DFT results

Be on Ga's site next to a vacancy of N in wurtzite GaN (space group P63mc) (charge +2, atom: Ga with 3 N at 1.86 to 1.87 Å, 2.3 Å from the defect) was studied in HSE06 ΔSCF on r²SCAN geometries (remark: such values missed their lab check, which had only other elements), where its ΔEB(Ga 2p) relative to the perfect crystal equals 1.73 eV.

Within rev-vdW-DF2, CH₂N on Al/Ru-terminated RuAl(110) is found to have a Bader charge on the adsorbate (net) of -0.98 e, a ΔΦ upon adsorption (1 adsorbate per 1.01 nm²) of -0.17 eV and an ω_max of the adsorbate (harmonic) of 3063 cm^-1.

the third transition state in the aqueous cleavage of the Si-Si bond of SiF3-Si(SiH3)2GeH3 (a cluster model of SiGe) by OH⁻ (3 further explicit waters, etchant at 1 mol/L, associative path; at this point: Si-Si breaks) was studied in ωB97M-V/SMD//B3LYP-D4, where its Si–Si(leaving group) Wiberg bond index equals 0.15, its IAO charge on the central Si atom equals 1.97 e and its intrinsic atomic orbital (IAO) charge of the departing silicon equals -0.43 e.

Within r²SCAN with HSE06 band edges, Ta incorporated on the Al sublattice in Ga₇AlAs₈ (space group F4̄3m) (chemically ordered alloy) (remark: a further charge may be stable) is found to have a lowest stable charge state of 0.00 e.

Within PBEsol ΔSCF on r²SCAN+rVV10 geometries, an O atom (in C5H7CuO2; bonded to C and Cu) of the adsorbed product of the step Cu(acac)2 → Cu(acac)* + acac* on W(110) (clean surface) (0.88 nm⁻² coverage) (remark: not checked against measurements; the product may have lower forms) is found to have a XPS chemical shift of O 1s vs. O bonded to 2 H in H₂O(g) (adsorbate-free surface work function added) of -3.62 eV.

Within r²SCAN on HSE06 geometries, a defect pair of substitutional In and substitutional S in elemental silicon (charge 0, spin 1/2, about C3v symmetry, nucleus: Si with 4 Si at 2.36 to 2.37 Å, 5.87 Å from the atom with the most spin, mean of 6 alike) (remark: probably depends on the cell's size; the isotropic part lacks core polarization) is found to have an isotropic hyperfine interaction with the ²⁹Si nucleus of -19.2 MHz and an anisotropic ²⁹Si hyperfine constant b (A∥ = a + 2b) of -0.60 MHz.

Li on Ga's site next to Li on Ga's site in beta-Ga2O3 (space group C2/m) (charge -1, spin 1/2, on the Ga site with 4 O at a mean 1.84 Å and the Ga site with 4 O at a mean 1.84 Å, about C2 symmetry, nucleus: Ga with 6 O at 1.92 to 2.11 Å, 4.46 Å from the atom with the most spin, mean of 2 alike) was studied in PBEsol on HSE06 geometries, where its CQ(⁶⁹Ga) equals 12.9 MHz and its N↑ − N↓ in the atom's Voronoi cell equals 0.000 electrons.

The reaction O-SiHCl2* + N2O → O-SiCl2(OH)* + N2 (oxidant's insertion; following O-H* + SiHCl3 → O-SiHCl2* + HCl; the grafted Si is bonded to one O of the surface) on α-cristobalite SiO₂(101) slab with 4.9 single Si–OH groups per square nanometer of surface (simulation box cross-sectional area: 1.63 nm2) was studied in rev-vdW-DF2//r²SCAN+rVV10 (remark: not checked against measurements), where its reactant adsorption energy (negative if bound) equals -0.23 eV, its ΔE_rxn (separated reactants → separated products) equals -3.52 eV, its reaction energy ΔE at the best site sampled, with reactants and products at infinite separation equals -3.90 eV, its energy of reaction with all products still adsorbed, relative to the isolated reactants equals -3.63 eV and its desorption energy of the gaseous byproduct equals 0.11 eV.